Compound; Case; Theory; Remark; Mean nearest-neighbor cation–anion distance in cation layer 1 from the surface (two-face average) [angstrom]; Mean nearest-neighbor cation–anion distance in cation layer 2 from the surface (two-face average) [angstrom]
unsupported (001) nanosheet comprising 3 cationic layers of t-Hf₀.₅Zr₀.₅O₂ (P42/nmc); pristine surface, alternating planes of hafnium and zirconium, indexed using lattice parameters 3.6, 3.6 and 5.2 Å; r²SCAN+rVV10; not checked against measurements; 2.039; 2.074